First-principles data

## free-standing HfO2 slab (parent phase: tetragonal P42/nmc, orientation: (100), cation layers: 8), indexed on a 3.6 × 3.6 × 5.2 Å cell, with 1 × (O replaced by 2 Cl) on each face per 37 Å² cell
one-shot HSE06 on r2SCAN+rVV10 orbitals and geometries results
remark: not checked against measurements; it may have no barrier to the lower form; only metastable; the k-mesh can miss a band edge
electron affinity E_vac − EC (bulk EC, avg. of both faces): 3.54 eV